compound & space group & system & measured & functional & remark & room-temperature resistivity [μΩ-cm] \\
\hline
tetragonal LaSi₂Al₂ & I4/mmm & - & - & DFT (r2SCAN) & - & 31.6 \\
hexagonal Ta₅WN₆ & P6̄ & - & - & DFT (r2SCAN) & - & 46.0 \\
tetragonal LaHf₂Zn & P4/mmm & - & - & DFT (PBEsol) & - & 36.6 \\
rhombohedral SrAuNiZn & R3m & - & - & DFT (r2SCAN) & doubtful & 71.7 \\
tetragonal TiZrAg & I4mm & - & - & DFT (PBEsol) & - & 25.7 \\
LaAu2AgZn2 & P-3m1 & on the lattice of SrAu2AgZn2 & - & DFT (r2SCAN) & - & 39.7 \\
tetragonal tantalum monosulfide & I4₁md & - & - & DFT (r2SCAN) & - & 42.3 \\
tetragonal Y₃Ru₂Au & P4/mmm & - & - & DFT (PBEsol) & - & 11.0 \\
rhombohedral RhPt₂Al₄ & R3̄m & - & - & DFT (PBEsol) & - & 4.7 \\
tetragonal TaPtCoAl & P4mm & - & - & DFT (r2SCAN) & - & 14.7 \\
orthorhombic PtRuCuAl₃ & Pmm2 & - & - & DFT (r2SCAN) & - & 21.5 \\
fcc Ir & Fm-3m & -1.6% biaxial strain in the (111) plane & unstrained Ir (Fm-3m): resistivity = 5.3 μΩ cm (298 K, near room temperature) & DFT (PBEsol) & - & 3.9 \\